rev-vdW-DF2 predicts that 1,3-cyclohexadiene adsorbed on bare Cu(111) (coverage 1.14 per nm², intact) has a shortest bond from adsorbate C to surface Cu of 2.32 Å.